crystal; symmetry; system; method; remark; electronic density of states at the Fermi energy, N(E_F) [states/(eV atom)]
Al3Ir; P63/mmc; free-standing 1.07 nm thick (11-20) film, 5 atomic layers; RPBE on rescaled r2SCAN geometries; -; 0.241
tetragonal copper dialuminide; I4/mcm, #140; B atoms randomly occupying interstitial sites, 2.9 per 100 lattice sites; r2SCAN on PBEsol geometries; the interstitials may not be on their most stable site; 0.29